Computed values

## a-In-Zn-O (cation ratio In:Zn = 1:5), O atom (bonded to 4 Zn; 3.06 Å from the defect) at an O vacancy with one H 4.0 Å away (charge -1; as H on metal; the missing O was bonded to 4 Zn; the metals nearest to the vacant site are In at 1.9 Å, Zn at 2.0 Å, Zn at 2.0 Å, Zn at 2.0 Å and In at 3.2 Å)
r²SCAN results
remark: such values missed their lab check; a learned potential made the glass; it may ionize in a larger cell; metals trap two of the electrons, and in HSE06 such forms are almost never as stable as charge +1
¹⁷O quadrupole coupling constant (C_Q): -2.90 MHz
asymmetry parameter of the nuclear quadrupole interaction: 0.71

## amorphous phase of In-Ga-Zn-O with 3:2:1 cation stoichiometry, O atom (bonded to 2 In and 2 Zn; 3.80 Å from the defect) at an O vacancy (charge 0; the missing O was bonded to 2 In, 1 Ga and 1 Zn; nearest metals In at 1.7 Å, Ga at 1.8 Å, Zn at 2.2 Å, In at 2.4 Å and In at 3.4 Å)
LAK on r2SCAN geometries results
remark: such values missed their lab check; a learned potential made the glass
¹⁷O quadrupole coupling constant (C_Q): -1.62 MHz

## a-Ga-Zn-O (cation ratio Ga:Zn = 5:1), O atom (bonded to 3 Ga at 1.82 to 1.99 Å), defect-free, melt-quenched sample 6
HSE06 on r2SCAN geometries results
remark: such values missed their lab check; a learned potential made the glass; the sign means little, as η is near 1
¹⁷O quadrupole coupling constant (C_Q): 4.39 MHz

## amorphous phase of In-Ga-Zn-O with 1:1:2 cation stoichiometry, O atom (bonded to 1 Ga and 2 Zn; 2.69 Å from the defect) at an O vacancy holding one H (charge -1; as H on metal; the missing O was bonded to 2 Ga and 1 Zn; nearest metals Ga at 1.5 Å, Ga at 1.7 Å, Zn at 2.1 Å, Zn at 3.2 Å and Zn at 3.4 Å)
r²SCAN results
remark: such values missed their lab check; a learned potential made the glass; metals trap two of the electrons, and in HSE06 such forms are almost never as stable as charge +1
¹⁷O quadrupole coupling constant (C_Q): 3.68 MHz
asymmetry parameter of the nuclear quadrupole interaction: 0.80